DFT results

| Compound | Symmetry | Theory | Remark | Energy difference ΔE with respect to the Fdd2 ordered configuration [meV/atom] |
|---|---|---|---|---|
| sodium bismuth sulfide | P4/mmm | DFT (PBEsol) | doubtful: it includes the strain energy of another functional's geometry | 68.28 |